{"compound": "quartz (SiO2)", "space_group": "P3221", "system": "complex of Ga substituting for Si and interstitial Cu, global-minimum configuration found for each charge state", "method": "HSE06", "remark": "not checked against measurements", "relaxation volume ΔV_rel of the +1 charge state, Fermi energy at the valence band edge [Å3]": 14.1, "relaxation volume in charge state +1 with the Fermi level at the conduction band minimum [Å3]": 30.9}
{"compound": "CH3CHI adsorbed on Ru(0001) precovered with 1.3 dmpd per nm²", "system": "1.59 nm² cell, dmpd: 2,4-dimethylpentadienyl", "method": "RPBE//rev-vdW-DF2", "remark": "the same calculation in rev-vdW-DF2 missed its lab check on clean surfaces", "formation energy (gas-phase references: CH4, HI, H2) [eV]": 2.01}
{"compound": "interstitial H near the interface of amorphous Al2O3 on monolayer MoS2", "system": "1.0 Å into the amorphous Al2O3 from interface 1, bonded to 1 O at charge +1, bonded to 1 S at charge -1", "method": "HSE06+D3(BJ)", "remark": "one site in one model; its depth differs with its charge", "net magnetic moment (spin only) in charge state -1 [Bohr magnetons]": 0.00, "nearest-neighbour distance of the H atom (H–S), q = -1 [angstrom]": 1.391, "IAO charge of the H atom, charge state -1 [e]": 0.03}
{"compound": "bare Cu(111)", "system": "Cl atom (bonded to W, and to Cu of the surface; one of 2 alike) of intact adsorbed WCl5, coverage 1.14 per nm²", "method": "RPBE ΔSCF on r2SCAN+rVV10 geometries", "remark": "not checked against measurements; may be in another magnetic state", "Cl 2p3/2 binding energy shift relative to Cl bonded to H in gas-phase HCl (work function of the adsorbate-free surface added) [eV]": -4.60}